Calculated properties

orthorhombic GaAgSTe [I2₁2₁2₁, no. 24] was studied in r2SCAN-L, where its electron effective mass equals 0.13 electron masses.

Pb2MgS3 [P-3m1] was studied in DFT (LDA), where its electron effective mass equals 0.27 electron masses.